Calculated properties

We ran r2SCAN+rVV10 on Pt2HgBi (#187) and found that its heat of formation is -0.16 eV/atom. We ran PBEsol on Zr8N7 (C2/m) and found that its heat of formation is -1.84 eV/atom.